Simulation summary

optB88-vdW//rev-vdW-DF2 run on SiH₃F(ads) → SiH₂F(ads) + H(ads) on Si-terminated CoSi₂(111) (remark: not checked against measurements) finished: ΔE_rxn (species adsorbed separately) = -0.84 eV
r2SCAN+rVV10 run on a 3-atom Co cluster on bare β-Si3N4(0001), unreacted with the surface (remark: this method missed its lab check; a much lower form may have been missed; the surface is metastable, as it has a lower form) finished: energy of the heaped or upright form less the flat-lying form = 3.29 eV
rev-vdW-DF2//r2SCAN+rVV10 run on hydrogen-terminated silicon (111) with one Si-H bond per top-layer atom, etch step (*Si)3SiBr + HF(g) → (*Si)2SiBrF + *SiH (HF breaking the Si-Si back bond), 1.15 nm² cell (remark: r2SCAN+rVV10 missed its lab check on barriers; other bonds change too) finished: activation barrier relative to the adsorbed reactants = 1.94 eV, TS energy relative to isolated reactants = 1.72 eV, activation energy of the reverse reaction = 1.80 eV
LAK on r2SCAN geometries run on amorphous In-Ga-Zn oxide (In:Ga:Zn = 2:1:2), O atom (bonded to 1 In, 1 Ga and 1 Zn; 3.37 Å from the defect) at an O vacancy (charge 0; the missing O was bonded to 3 In and 1 Ga; nearest metals Ga at 1.6 Å, In at 1.9 Å, In at 2.4 Å, In at 2.4 Å and Ga at 3.5 Å) (remark: such values missed their lab check; a learned potential made the glass) finished: nuclear quadrupole coupling constant C_Q of ¹⁷O = 3.98 MHz
r2SCAN+rVV10 run on a free-standing (101) film of 8 cation layers cut from polar orthorhombic (Pca21) ZrO2, polar axis c, 1×2 cell, with 1 × (OH⁻ added on the positive face and H⁺ added on the negative face) per 74 Å² cell (remark: not checked against measurements) finished: polar displacement in the middle of the film as a fraction of the bulk value, along the bulk displacement direction = 83 %, in-plane polar displacement of cations relative to anions at the film centre (magnitude) = 0.189 Å, polar displacement Δz (cation minus anion) in the central layers of the slab, toward the positive surface = 0.151 Å
r2SCAN+rVV10//rev-vdW-DF2 run on gaseous Ta2I10 in the saturated vapor over solid Ta2I10, molecular crystal, space group P-1, 1 formula unit per primitive cell, hypothetical packing copied from the Nb analogue (remark: the same calculation in rev-vdW-DF2 missed its lab check on differences between like compounds; melting and decomposition are ignored; the crystal's vibrations may need more k-points) finished: mol. frac. at temp. where VP is 1 Torr = 1.8e-06
r2SCAN with spin–orbit coupling run on CrB-type YSi in Cmcm, r2SCAN structure, axes c < a < b finished: ballistic-limit conductance per cross-sectional area, current crossing the (111) plane = 0.518 ×10¹⁵ S/m²
PBE0-D3(BJ)/SMD//B3LYP-D4 with no outer waters run on formation of [MoO₂(C₆H₆O₇)(OH)]⁻ and H₂O from [MoO₃(OH)]⁻ and C₆H₈O₇ in aqueous media, ligand, in any protonation state: citrate (remark: not checked against measurements, and ωB97M-V/SMD's mean absolute error on binding constants is 8.1 log units) finished: log10(K_eq) at T = 25 °C = 6.6
DFT-HSE06 run on near-interfacial O_i defect in an a-Al₂O₃/a-InGaZnO₄ stack, 0.5 Å into the amorphous InGaZnO4 from interface 1, bonded to 1 O at charge +2, bonded to 2 Ga + 1 Zn at charge -2 (remark: one site in one model; a metastable level; includes a wider rearrangement of the stack; the defect moves or rebonds away from this site; not converged with the cell's size; this method missed its lab check; includes rebonding) finished: E − E_V of amorphous InGaZnO₄ for the vertical -1 → -2 transition = 2.83 eV, structural relaxation energy after vertical charging, q = -1 to q = -2 = 1.79 eV, ΔQ (-1/-2) = 9.2 amu^½ Å
r2SCAN+rVV10 run on F-covered amorphous HfO₂ (6.7 F atoms/nm²), reaction Hf(OCH3)2* + F* + Si(CH3)3(OCH3)(g) → Hf(OCH3)3* + SiF(CH3)3(g) at a top Hf atom (originally bonded to 5 F and 1 O), 1.19 nm² cell (remark: not checked against measurements; one patch of a glass that a learned potential made; the surface is metastable, as it has a lower form) finished: ligand-uptake reaction energy = -0.23 eV
r2SCAN+rVV10 on rescaled rev-vdW-DF2 geometries run on F substituting for one Ni atom at a depth of 5.0 Å in Ni/Si-terminated NiSi(010), axes b < a < c, F relaxes off the site (remark: the same calculation in rev-vdW-DF2 missed its lab check on pure metals) finished: ΔE_sub for μ(F) = E(HF gas) − ½ E(H₂ gas) and μ(Ni) = E(FM solid Ni) = 3.41 eV
DFT-r2SCAN run on amorphous In-Ga-O with In:Ga = 1:1, Ga atom (bonded to 4 O; 3.05 Å from the defect) at an O vacancy (charge 0; the missing O was bonded to 1 In and 3 Ga; nearest metals In at 1.5 Å, Ga at 1.6 Å, Ga at 2.7 Å, Ga at 2.7 Å and Ga at 3.1 Å) (remark: such values missed their lab check; a learned potential made the glass; includes a lasting rearrangement of the glass; the sign means little, as η is near 1) finished: C_Q(⁷¹Ga) = 14.3 MHz, electric field gradient asymmetry parameter = 0.99
PBEsol + defect scattering theory run on Ru₂Al₃ in #139, off-center N on the Al site, the 2a Al site (remark: not checked against measurements; it's magnetic in only some functionals) finished: average residual resistivity per at.% over crystal directions, dilute limit = 64.3 μΩ cm per at.%
transition-state theory on r2SCAN+rVV10 run on a single Ru adatom on Cu(111) with Zn in a quarter of its top layer (remark: not checked against measurements; the added element's arrangement is assumed) finished: surface-diffusion hop rate per path, lowest-barrier direction, 25 °C = 1.2e+09 s⁻¹, surface-diffusion hop rate per path, lowest-barrier direction, 100 °C = 5.2e+09 s⁻¹, surface-diffusion hop rate per path, lowest-barrier direction, 250 °C = 2.8e+10 s⁻¹, surface-diffusion hop rate per path, lowest-barrier direction, 400 °C = 7.2e+10 s⁻¹
BEEF-vdW on rev-vdW-DF2 geometries run on bare anatase TiO₂(101) slab, ordered monolayer of the phosphonic acid C18H39O3P (R-PO(OH)2 → RPO3H* + H*, R = octadecyl, H* on a surface anion) (remark: this kind of calculation missed its lab check; at one density or more, protons moved, so the layer isn't quite the equation's product) finished: most stable coverage by energy per molecule (among 2.58, 3.45 and 5.17) = 2.58 molecules/nm²
scalar-relativistic r2SCAN run on isolated neutral Sr–Ag atom pair, lowest electronic state found, the interaction energy over the bare nuclei's repulsion (remark: not checked against measurements) finished: ratio of the interatomic potential to the unscreened nuclear Coulomb repulsion at 0.3 Å = 0.124, ratio of the interatomic potential to the unscreened nuclear Coulomb repulsion at 0.35 Å = 0.0985, ratio of the interatomic potential to the unscreened nuclear Coulomb repulsion at 0.4 Å = 0.0796, ratio of the interatomic potential to the unscreened nuclear Coulomb repulsion at 0.45 Å = 0.0630, ratio of the interatomic potential to the unscreened nuclear Coulomb repulsion at 0.5 Å = 0.0507, ratio of the interatomic potential to the unscreened nuclear Coulomb repulsion at 0.6 Å = 0.0345